Calculated properties

Q: What does r²SCAN-D4//ωB97X-D3(BJ) (ωB97X-V for some structures) give for the gas-phase ligand exchange Ru(C2H5)Cp(CO)2 + Al(CH3)3 → Ru(C2H5)(CH3)(CO)2 + Al(CH3)2Cp (remark: not checked against measurements; DFT didn't confirm the whole path)?
A: The singlet TS enthalpy at 298 K with respect to the isolated reactants (step 1 of 2) is 95.5 kJ mol⁻¹.

Q: What does optB88-vdW//rev-vdW-DF2 give for the reaction Rh(MeCp)(chd)* → Rh(chd)* + (MeCp)* on Rh(111) precovered with 5.7 NH per nm² (1.57 nm² cell, chd: 1,3-cyclohexadiene) (remark: the same calculation in rev-vdW-DF2 missed its lab check on clean surfaces' barriers; the barrier may be far too high, as the path may not begin at the reactant's lowest pose; the clean surface's value is doubtful; DFT didn't follow the whole path; it binds differently on the clean surface)?
A: The transition-state destabilisation relative to the clean surface, both energies referenced to the gas (positive = less stable) is 1.41 eV.

Task: estimate the GGA-PBEsol result for the band of the bend of NH bonded to two Si (one mode per cell) at the reacting site after the step N-MoF5* + NH3 → N-MoF4(NH2)* + HF (earlier: MoF6 binds at N-H and loses F as HF; one surface proton had also moved) on β-Si3N4(0001) covered with NH2 (6.0 nm⁻²) and NH (6.0 nm⁻²) (simulation cell of 1.5 nm²) (remark: not checked against measurements; the product may have lower forms).
Answer: absolute IR intensity A per cell (E-field perpendicular to the surface) 2.4 km/mol

Q: What does HSE give for a nearest-neighbor Ga_As–Te_As pair in cubic GaAs (charge 0, spin 1/2, about Cs symmetry, nucleus: Ga with 4 As at 2.46 Å, 6.18 Å from the atom with the most spin) (remark: the isotropic part lacks core polarization)?
A: The gallium-69 contact hyperfine constant is 43.0 MHz and the dipolar hyperfine coupling T(⁶⁹Ga) (A∥ = A_iso + 2T) is 7.34 MHz.

Task: estimate the GGA-PBEsol result for a 4-atom Ni cluster on monolayer 1T-PtSe2 (lowest form found, unreacted with the surface) (remark: the same calculation in r2SCAN+rVV10 missed its lab check; rests on an intact structure that is metastable against reacting with the surface).
Answer: average adatom–adatom binding energy per atom of the cluster, isolated-adatom reference (positive = attractive) 0.17 eV, energy required to detach a single atom from the cluster onto the bare surface as an isolated adatom 0.24 eV, formation energy per metal atom (reference: bulk metal) 1.72 eV, average binding energy per atom of the supported cluster, free-atom reference (positive = bound) 3.74 eV and splitting energy into 2-atom + 2-atom adsorbed clusters 0.81 eV

Q: What does optB88-vdW//rev-vdW-DF2 give for the reaction NH3* + O* → NH2* + OH* on Ir(111) precovered with 6.8 CN per nm² (1.03 nm² cell) (remark: not checked against measurements; the layer rearranges into a higher form than its reference, and a lower one may exist; the search may have missed a lower arrangement of the layer)?
A: The energy change of the surface reaction, each species adsorbed on its own is 1.00 eV.

Task: estimate the PBEsol + non-self-consistent spin-orbit coupling on rescaled r²SCAN geometries result for a free-standing [110] NW (diameter 0.65 nm) of Pt2Si (No. 139) (wire stoichiometry Pt8Si4, 12 atoms in the 1D unit cell) (remark: partly reconstructed from the ideal cut).
Answer: density of states at the Fermi level 0.337 states/(eV atom)

Task: estimate the DD-r²SCAN result for Ti_B in c-BN (total spin moment of 0 μB in the +1 charge state and 1 μB in the 0 charge state).
Answer: ΔQ in the one-dimensional configuration coordinate diagram (+1/0) 0.52 amu^½ Å and maximum atomic displacement between charge states +1 and 0 0.05 Å

Q: What does rev-vdW-DF2 give for MoI4 adsorbed on H-precovered (14.8 nm⁻²) Si-terminated Mo3Si(110) (A = 1.35 nm²) (remark: the layer rearranges into a higher form than its reference, and a lower one may exist; an adsorbed state may be short-lived)?
A: The Bader net charge Q_ads is -0.62 e, the work function change upon adsorption, ΔΦ is -0.38 eV and the highest-frequency harmonic mode of the adsorbate is 215 cm⁻¹.

Q: What does r²SCAN give for an O atom (neighbours Ga at 1.86 Å (which has 5 O), In at 2.07 Å (4 O), In at 2.16 Å (5 O); 2.78 Å from the defect) at an O vacancy (charge 0; the missing O was bonded to 3 In and 1 Ga; nearest metals Ga at 1.6 Å, In at 2.1 Å, In at 2.3 Å, In at 2.6 Å and In at 3.2 Å) in a-In-Ga-O (cation ratio In:Ga = 1:1) (remark: such values missed their lab check; a learned potential made the glass)?
A: The ¹⁷O NMR quadrupolar coupling parameter C_Q is 4.98 MHz and the quadrupolar asymmetry parameter ηQ is 0.86.

Task: estimate the HSE result for a nearest-neighbor Al_Y–H_i pair in cubic Y2O3 (No. 206) (charge 0, spin 1/2, on the Y site with 6 O at a mean 2.28 Å, about C1 symmetry, nucleus: Al with 4 O at 1.85 to 1.89 Å, part of the defect, 4.0 Å from the atom with the most spin) (remark: this charge is never the stable one; the isotropic part lacks core polarization).
Answer: ²⁷Al isotropic hyperfine coupling constant -0.56 MHz and ²⁷Al dipolar hyperfine coupling b (A∥ = a_iso + 2b) 0.34 MHz

Task: estimate the HSE06 on r²SCAN+rVV10 geometries result for polar orthorhombic (Pca21) Hf0.5Zr0.5O2 with Al on 6.25% of the cation sites and Cl on 3.12% of the anion sites (stress-free, one quasi-random Hf15Zr15Al2O62Cl2 cell, uniform polarization reversal with the polar and spacer layers swapping roles) (remark: not checked against measurements).
Answer: energy barrier to polarisation reversal, ΔEb 34.8 meV per formula unit

Task: estimate the HSE result for Ta_i in alpha-Al2O3 (total spin moment of 1 μB in the +4 charge state and 0 μB in the +3 charge state) (remark: the same atoms are lower as another defect; an unsure charge correction; such energies were too low in their lab check).
Answer: vertical transition energy for radiative electron capture, initial charge state +4 2.00 eV, vertical defect-to-conduction-band transition energy, initial charge +3 5.90 eV, vertical luminescence energy for valence-band hole capture, initial defect charge +3 2.21 eV and vertical photoionization energy for hole emission from charge state +4 6.12 eV

Task: estimate the DD-PBE0 on HSE06 geometries result for Os_Ti in rutile TiO2 (No. 136) (charge +1, spin 3/2, about D2h symmetry, nucleus: Ti with 6 O at 1.93 to 2.00 Å, 3.59 Å from the atom with the most spin, mean of 4 alike) (remark: not checked against measurements).
Answer: ⁴⁷Ti quadrupolar coupling constant -19.0 MHz

Task: estimate the r²SCAN+rVV10 result for SiH3(NMe2) adsorbed on hydroxylated monoclinic ZrO2(-111), with 2.3 terminal OH, 2.3 bridging OH and 2.3 H2O per nm² (molecularly adsorbed at 0.75 per nm²).
Answer: surface preparation energy (distortion to the adsorption geometry) 2.16 eV, deformation energy of the adsorbate 2.73 eV, interaction energy of adsorbate and substrate frozen in their adsorbed geometries -5.92 eV and E_ads,nl (nonlocal dispersion part of the adsorption energy) -0.53 eV

Q: What does DD-RSH-CAM give for Hf_Zn in Zn4SeS3 (No. 215) (ordered phase of the alloy)?
A: The emission FWHM at 300 K for hole capture in charge state +1 is 0.35 eV.